{"compound": "α-cristobalite SiO2 (101) with silanol number α_OH = 4.9 nm⁻² (single silanols)", "system": "N atom (in C9H17N2O3Zr; bonded to 2 C and Zr; one of 2 alike) of the adsorbed product of the step O-Zr(C5H5)(NMe2)2* + O3 → O-Zr(NMe2)2(C5H5O3)* (earlier: ZrCp(NMe2)3 binds at O-H and loses NMe2 as HNMe2), adsorbed at a surface density of 0.61 × 10¹⁴ per cm²", "method": "r2SCAN ΔSCF on r2SCAN+rVV10 geometries", "remark": "not checked against measurements; the product may have lower forms", "shift in N 1s binding energy from N bonded to 2 C and Zr in gas-phase ZrCp(NMe2)3 (mean over 3 atoms) [eV]": 0.47, "initial-state part of the N 1s shift (relative to N bonded to 2 C and Zr in gaseous ZrCp(NMe2)3, a mean over 3 such atoms) [eV]": 1.05, "final-state (screening) part of the N 1s shift (relative to N bonded to 2 C and Zr in gaseous ZrCp(NMe2)3, a mean over 3 such atoms) [eV]": -0.58}